crystal  space group  theory  result
Ca5Co2N6  C2/c  r2SCAN  electron effective mass along a direction 8° from the reciprocal axis c* 3.8 m₀; effective electron mass in the b direction 4.6 m₀; electron m* at 8° relative to the a axis 10 m₀
TlCaTeI  R3m, No. 160  r2SCAN+rVV10  in-plane (ab) electron effective mass 0.84 m₀; electron effective mass along the c axis 6.0 m₀